r2SCAN+rVV10 gives NaCl-type SnSb a mean interband contribution to Im ε between 800 and 2500 nm of 46.3, a mean absorption cross section per unit volume of a small sphere in water at wavelengths from 700 to 1350 nm of 1.7 μm² per μm³ and a mean absorption cross section per unit volume of a small sphere in water at wavelengths from 400 to 700 nm of 5.5 μm² per μm³.
DFT-r2SCAN predicts that cubic double perovskite Ba₂MgOsO₆ has a mean interband contribution to Im ε between 800 and 2500 nm of 0.2, a mean absorption cross section per unit volume of a small sphere in water at wavelengths from 700 to 1350 nm of 0.4 μm² per μm³ and a mean absorption cross section per unit volume of a small sphere in water at wavelengths from 400 to 700 nm of 5.2 μm² per μm³.
DFT-r2SCAN predicts that tetragonal Na₃CaNiGe (P4/nmm, No. 129) has a mean interband contribution to Im ε between 800 and 2500 nm of 28.1, a mean absorption cross section per unit volume of a small sphere in water at wavelengths from 700 to 1350 nm of 4.9 μm² per μm³ and a mean absorption cross section per unit volume of a small sphere in water at wavelengths from 400 to 700 nm of 67.3 μm² per μm³.
DFT-r2SCAN predicts that ZrSb2 (Pnma) has a mean interband contribution to Im ε between 800 and 2500 nm of 27.6, a mean absorption cross section per unit volume of a small sphere in water at wavelengths from 700 to 1350 nm of 3.5 μm² per μm³ and a mean absorption cross section per unit volume of a small sphere in water at wavelengths from 400 to 700 nm of 8.1 μm² per μm³.
DFT-r2SCAN predicts that Ta2CN (R-3m) has a mean interband contribution to Im ε between 800 and 2500 nm of 13.3, a mean absorption cross section per unit volume of a small sphere in water at wavelengths from 700 to 1350 nm of 2.9 μm² per μm³ and a mean absorption cross section per unit volume of a small sphere in water at wavelengths from 400 to 700 nm of 19.1 μm² per μm³.
DFT-r2SCAN gives rhombohedral Ni₁₂Zn₂P₇ (R3̄, No. 148) a mean interband contribution to Im ε between 800 and 2500 nm of 24.8, a mean absorption cross section per unit volume of a small sphere in water at wavelengths from 700 to 1350 nm of 6.3 μm² per μm³ and a mean absorption cross section per unit volume of a small sphere in water at wavelengths from 400 to 700 nm of 26.2 μm² per μm³.
DFT-r2SCAN predicts that orthorhombic Nb₄SiTe₄ (Pbam, No. 55) (wavelength: 633, thickness: 10) has a mean interband contribution to Im ε between 800 and 2500 nm of 9.4.
DFT-r2SCAN predicts that tetragonal CaRhPdGe₂ (I4̄m2, No. 119) has a mean interband contribution to Im ε between 800 and 2500 nm of 31.7, a mean absorption cross section per unit volume of a small sphere in water at wavelengths from 700 to 1350 nm of 6.5 μm² per μm³ and a mean absorption cross section per unit volume of a small sphere in water at wavelengths from 400 to 700 nm of 23.0 μm² per μm³.
DFT-r2SCAN gives orthorhombic Hf₃Rh₅ (Pbam, No. 55) a mean interband contribution to Im ε between 800 and 2500 nm of 38.9, a mean absorption cross section per unit volume of a small sphere in water at wavelengths from 700 to 1350 nm of 4.2 μm² per μm³ and a mean absorption cross section per unit volume of a small sphere in water at wavelengths from 400 to 700 nm of 11.9 μm² per μm³.
DFT-r2SCAN predicts that tetragonal ScGa₂Al₃ (P4/mmm, No. 123) has a mean interband contribution to Im ε between 800 and 2500 nm of 68.0, a mean absorption cross section per unit volume of a small sphere in water at wavelengths from 700 to 1350 nm of 2.7 μm² per μm³ and a mean absorption cross section per unit volume of a small sphere in water at wavelengths from 400 to 700 nm of 7.6 μm² per μm³.
DFT-r2SCAN predicts that Y2MgRu2 (I4/mmm) has a mean interband contribution to Im ε between 800 and 2500 nm of 25.6, a mean absorption cross section per unit volume of a small sphere in water at wavelengths from 700 to 1350 nm of 6.7 μm² per μm³ and a mean absorption cross section per unit volume of a small sphere in water at wavelengths from 400 to 700 nm of 17.4 μm² per μm³.
DFT-r2SCAN predicts that orthorhombic MgTi₄N₅ (Immm, No. 71) has a mean interband contribution to Im ε between 800 and 2500 nm of 20.1, a mean absorption cross section per unit volume of a small sphere in water at wavelengths from 700 to 1350 nm of 9.5 μm² per μm³ and a mean absorption cross section per unit volume of a small sphere in water at wavelengths from 400 to 700 nm of 26.4 μm² per μm³.
DFT-r2SCAN predicts that triclinic NbMoSeS₂ (P1̄, No. 2) has a mean interband contribution to Im ε between 800 and 2500 nm of 10.2, a mean absorption cross section per unit volume of a small sphere in water at wavelengths from 700 to 1350 nm of 4.0 μm² per μm³ and a mean absorption cross section per unit volume of a small sphere in water at wavelengths from 400 to 700 nm of 9.0 μm² per μm³.
DFT-r2SCAN gives orthorhombic V₃CAs (Cmcm, No. 63) a mean interband contribution to Im ε between 800 and 2500 nm of 44.4, a mean absorption cross section per unit volume of a small sphere in water at wavelengths from 700 to 1350 nm of 4.4 μm² per μm³ and a mean absorption cross section per unit volume of a small sphere in water at wavelengths from 400 to 700 nm of 15.8 μm² per μm³.
DFT-r2SCAN predicts that Nb8C7 (Fm-3m) has a mean interband contribution to Im ε between 800 and 2500 nm of 33.1, a mean absorption cross section per unit volume of a small sphere in water at wavelengths from 700 to 1350 nm of 6.2 μm² per μm³ and a mean absorption cross section per unit volume of a small sphere in water at wavelengths from 400 to 700 nm of 14.1 μm² per μm³.
DFT-r2SCAN predicts that L10 TiAl has a mean interband contribution to Im ε between 800 and 2500 nm of 27.9, a mean absorption cross section per unit volume of a small sphere in water at wavelengths from 700 to 1350 nm of 6.8 μm² per μm³ and a mean absorption cross section per unit volume of a small sphere in water at wavelengths from 400 to 700 nm of 16.1 μm² per μm³.
DFT-r2SCAN gives ThCr2Si2-type LuIr₂Si₂ a mean interband contribution to Im ε between 800 and 2500 nm of 21.6, a mean absorption cross section per unit volume of a small sphere in water at wavelengths from 700 to 1350 nm of 5.3 μm² per μm³ and a mean absorption cross section per unit volume of a small sphere in water at wavelengths from 400 to 700 nm of 17.2 μm² per μm³.
DFT-r2SCAN predicts that orthorhombic ordered Ba₀.₅Ca₀.₅NbO₃ (Imm2, No. 44) has a mean interband contribution to Im ε between 800 and 2500 nm of 1.2, a mean absorption cross section per unit volume of a small sphere in water at wavelengths from 700 to 1350 nm of 46.1 μm² per μm³ and a mean absorption cross section per unit volume of a small sphere in water at wavelengths from 400 to 700 nm of 11.1 μm² per μm³.
DFT-r2SCAN predicts that Y5Se7 (C2/m) has a mean interband contribution to Im ε between 800 and 2500 nm of 3.6, a mean absorption cross section per unit volume of a small sphere in water at wavelengths from 700 to 1350 nm of 7.1 μm² per μm³ and a mean absorption cross section per unit volume of a small sphere in water at wavelengths from 400 to 700 nm of 1.8 μm² per μm³.
DFT-r2SCAN predicts that Sc2ZrS4 (Cmmm) has a mean interband contribution to Im ε between 800 and 2500 nm of 4.5, a mean absorption cross section per unit volume of a small sphere in water at wavelengths from 700 to 1350 nm of 24.9 μm² per μm³ and a mean absorption cross section per unit volume of a small sphere in water at wavelengths from 400 to 700 nm of 11.9 μm² per μm³.
DFT-r2SCAN gives tetragonal SrPd₂Ga₂ (I4/mmm, No. 139) a mean interband contribution to Im ε between 800 and 2500 nm of 27.0, a mean absorption cross section per unit volume of a small sphere in water at wavelengths from 700 to 1350 nm of 4.7 μm² per μm³ and a mean absorption cross section per unit volume of a small sphere in water at wavelengths from 400 to 700 nm of 36.3 μm² per μm³.